Within DFT-r2SCAN, a free-standing 0.66 nm thick (111) film of Rh [Fm-3m] (3 atomic layers, with 8 H atoms/nm² adsorbed in an ordered layer on the top face) (remark: not checked against measurements; magnetic here, unlike the bulk, perhaps spuriously) is found to have a [E(slab + n H) − E(slab) − (n/2) E(H2)]/n without ZPE of -0.52 eV.
Within DFT-PBEsol, chemical (antisite) disorder in TiSi2 [Fddd] (long-range order parameter 0.51, where 1 is ordered and 0 random) (remark: the lattice partly rebuilt itself on relaxing; a cell changed shape, which a film might not allow; not fully relaxed) is found to have a root-mean-square displacement of atoms from their ideal lattice positions of 0.55 angstrom and a largest principal strain against the perfect crystal at equal volume (in any cell, uncertain by up to 2 points) of 5.2 %.
Within r²SCAN-D4/SMD//B3LYP-D4, the aqueous cleavage of the Si-C bond of Si(OH)3-CH2OH (a cluster model of a low-k film, as made or after a plasma) by acid hydrolysis with H3O⁺ (3 further explicit waters, etchant at 1 mol/L, dissociative path) (remark: this method missed its lab check; probably too high, as the hydronium must stay beside the bond) is found to have a reactant-complex free energy at 25 °C, referenced to the free reactants of 18.5 kJ/mol, a Gibbs energy of the first transition state relative to the separated reactants (Si-C breaks and H transfer, 25 °C) of 167.1 kJ/mol, a ΔG(intermediate) vs. separated reactants (bond broken, site left vacant, 25 °C) of 99.0 kJ/mol and a ΔGPC relative to isolated reactants (T = 25 °C) of -93.5 kJ/mol.
An O atom (bonded to 2 In, 1 Ga and 1 Zn; 2.70 Å from the defect) at an O vacancy holding two H (charge 0; as two H on metals; the missing O was bonded to 1 In, 1 Ga and 1 Zn; nearest metals Ga at 1.8 Å, Zn at 2.2 Å, In at 2.3 Å, Zn at 2.8 Å and Ga at 3.6 Å) in amorphous InGaZnO4 was studied in DFT-r2SCAN (remark: such values missed their lab check; a learned potential made the glass; includes a lasting rearrangement of the glass), where its ¹⁷O quadrupole coupling constant (C_Q) equals -3.33 MHz and its electric field gradient asymmetry parameter equals 0.35.
MoO2Cl2 adsorbed on a full inhibitor layer of bis(dimethylamino)dimethylsilane (bound by SiMe2(NMe2)2 → SiC4H12N* + C2H6N*; 1.1 per nm²), less one molecule per cell, on clean TiN (100) facet (1.78 nm² cell, gas at 10 Pa) was studied in transition-state theory on rev-vdW-DF2//r²SCAN+rVV10 (remark: not checked against measurements; its electronic state is in doubt; with estimated vibrations), where its log10(θ) at adsorption-desorption equilibrium for the intact molecule, 400 °C, reactions ignored equals 0.0.
the gas-phase dissociation IrCp(CO)(CNMe) → IrCp(CO) + CNMe (CNMe: methyl isocyanide) was studied in r²SCAN-D4//ωB97X-D3(BJ) (remark: not checked against measurements; a ground state's spin is unsure), where its bond dissociation energy D_0 equals 3.09 eV.
Within PBEsol + defect scattering theory, a Cu_{Mo} center in Mo [Im-3m] is found to have a Δρ0/c in the dilute limit of 5.40 μΩ cm per at.%.
SiH3OH* dissociation to SiH3* + OH* over the Ru/Si-terminated CsCl-type RuSi(110) slab was studied in rev-vdW-DF2 (remark: this method missed its lab check; it probably has a faster way to split), where its Ea from the adsorbed reactant equals 0.93 eV and its transition-state energy relative to the gas-phase reactant equals -0.83 eV.
The etch step (*Si)SiH3 + H(g) → *Si• + SiH4(g) (H• breaking the last Si-Si back bond; once the site has reacted with 2 H2) on dimer-reconstructed Si(100)-(2×1) surface with each dimer atom capped by one H (1.18 nm² cell) was studied in HSE06-D3(BJ)//r²SCAN+rVV10 with a CCSD(T) cluster correction (remark: not checked against measurements), where its reaction energy with products still adsorbed, relative to the separated reactants equals -1.64 eV.
gaseous GaCl(NMe2)⁺ (singlet, cation of: chloro(dimethylamido)gallium) was studied in ωB97X-D3(BJ), where its Ga–Cl interatomic distance equals 2.029 angstrom, its Ga–N interatomic distance equals 1.739 angstrom and its chlorine–gallium–nitrogen angle equals 180 °.
Within r²SCAN+rVV10, the reaction Ni(CO)4 → Ni(CO)3* + CO* (dissociative adsorption) on clean ruthenium (0001) surface (1.01 nm² cell) (remark: not checked against measurements) is found to have a ΔE_rxn from the separated reactants to the product, at the most favourable site found of -4.58 eV.
The reaction C5H7O2* + H2 → Hacac + H* at a full inhibitor layer of acetylacetone (enol) (bound by Hacac + NH2* → C5H7O2* + NH3; 3.4 per nm²) on amorphous Si3N4 with surface densities of 4.3 NH2 and 4.3 NH per nm² (1.16 nm² cell, gas at 10 Pa) was studied in transition-state theory on optB88-vdW//r²SCAN+rVV10 (remark: r2SCAN+rVV10 missed its lab check on layers' densities and losses; its edge-sharing tetrahedra may be unusually reactive; one patch of a glass that a learned potential made; the slab has a lower form), where its Arrhenius activation energy for product desorption into the gas phase at 250 °C equals 0.73 eV and its log10[k_des(product) (s⁻¹)] at 250 °C equals 10.1.
Within DFT-HSE06, a Ga vacancy with added 2 H near the interface of amorphous Al2O3 on amorphous InGa3Zn2O8 (2.2 Å into the amorphous InGa3Zn2O8 from interface 1) (remark: one site in one model; a metastable level; the glass itself may hold the carrier; this method missed its lab check) is found to have a 0/-1 CTL referenced to the VBM of amorphous InGa3Zn2O8 of 0.28 eV.
the gas-phase reaction Pt(PF3)4 → Pt(PF3)3 + PF3 was studied in ωB97M-V//PBE0-D3(BJ) (remark: not checked against measurements), where its ΔHr(T = 298 K) equals 114.6 kJ/mol.
Sc-doped wurtzite AlN with Sc on 33.3% of cation sites (stress-free, one quasi-random Al32Sc16N48 cell) was studied in r²SCAN+rVV10, where its average Born effective charge of Al perpendicular to the c axis equals 2.63 e, its average cc component of the Born effective charge tensor of Al equals 2.77 e, its average Born effective charge of Sc perpendicular to the c axis equals 3.00 e, its average cc component of the Born effective charge tensor of Sc equals 3.24 e, its average Born effective charge of N perpendicular to the c axis equals -2.76 e and its average cc component of the Born effective charge tensor of N equals -2.92 e.
the polar Pca2₁ phase of HfO2 with 6.25 cat.% In and 6.25 cat.% Nb (stress-free, one quasi-random Hf28In2Nb2O64 cell) was studied in DFT-HSE06 (remark: not checked against measurements), where its calculated energy band gap (counting any defect levels) equals 4.8 eV.
Within r²SCAN+rVV10, the etch step (*Ge)2GeBr2 + HF(g) → (*Ge)GeBr2F + *GeH (HF breaking the Ge-Ge back bond; once the site has reacted with 1 Br2) on bromine-passivated Ge(100)-2×1 surface with one bromine atom on each dimer atom (1.28 nm² cell) (remark: includes the strain of a crowded layer; other bonds change too; the saddle covers only a later part of the step) is found to have a Ge-F distance at the transition state (a bond that the reaction forms) of 2.01 Å, a Ge-H distance at the transition state (a bond that the reaction forms) of 1.68 Å, a scissile F–H bond length in the transition structure of 1.29 angstrom, a TS bond distance of the Ge–Ge bond cleaved in the reaction of 4.69 angstrom and a lower limit of the transition-state imaginary vibrational frequency of 652 1/cm.
Within DFT-PBEsol, a rutile cell of 8 TiO2 formula units with 2 Ti replaced with Ga and 1 O atom removed (lowest arrangement found, (001) film at +2% biaxial strain, space group P1) (remark: not checked against measurements) is found to have a strain energy E_strain relative to the zero-stress cell of 20.8 meV per formula unit and a ⟨σ∥⟩ (tension positive) of 5.0 GPa.
Within r²SCAN+rVV10, bixbyite-type In2O3(111) with 10.1 HCl per nm² adsorbed on the clean surface (1.78 nm² cell) (remark: a rebuilt layer, which a real surface needn't reach) is found to have an average Bader charge before modification on lifted surface In bonded to 5 added Cl of 1.90 e, an average Bader atomic charge after the modification, for lifted surface In bonded to 5 of the added Cl of 1.74 e, a d_avg of uncleaved indium–oxygen back bonds before the surface is modified (surface In subsequently raised and coordinated by 5 added Cl) of 2.087 angstrom and a mean d(In–O) of intact back bonds after modification (lifted surface In bearing 5 added Cl) of 2.287 angstrom.
A Mg_{i} center in corundum (Al2O3) was studied in DD-RSH-CAM, where its d_min(Mg–O), q = +2 equals 1.94 angstrom, its d_min(Mg–O), q = +1 equals 2.01 angstrom and its d_min(Mg–O), q = 0 equals 1.95 angstrom.
Within HSE06 on r²SCAN geometries, an In atom (bonded to 6 O at 2.10 to 2.34 Å) in amorphous In-Ga-Zn oxide (In:Ga:Zn = 3:1:1) (defect-free, quenched sample 4) (remark: such values missed their lab check, which had only other elements; a learned potential made the glass) is found to have an indium-115 quadrupolar coupling C_Q of -207 MHz.
Within RPBE//r²SCAN+rVV10, the removal of one surface atom as Al(g) on N-covered Al(111) at a coverage of 1.2 N atoms/nm², starting from the clean surface (0.83 nm² cell) (remark: not checked against measurements; a rebuilt layer, which a real surface needn't reach; an upper bound) is found to have an E_removal (easiest site found, any ligands from the surface) of 3.79 eV.
the surface reaction MoONCl3(ads) → MoONCl2(ads) + Cl(ads) on the Mo/N-terminated (001) plane of β-Mo2N was studied in optB88-vdW//rev-vdW-DF2 (remark: the same calculation in rev-vdW-DF2 missed its lab check), where its Ea from the adsorbed reactant equals 0.26 eV.
Within DFT-r2SCAN, the (F_{O}–P_{Si}) defect complex in quartz (SiO2) [P3_221] (charge 0, C1 symmetry, local vibrational mode: the highest of 3, mostly of atoms other than the defect's P and F, in a phonon gap) is found to have a modal KE fraction (O neighbour, 1.63 Å from defect P) of 0.28, a modal KE fraction (O neighbour, 1.60 Å from defect P) of 0.15, a modal KE fraction (O neighbour, 1.64 Å from defect P) of 0.15, a modal KE fraction (nearby Si, higher value of 2) of 0.10, a fractional contribution of a nearby silicon atom to the kinetic energy of the mode (lesser of 2 such contributions) of 0.06 and a mode kinetic energy fraction on the defect F of 0.05.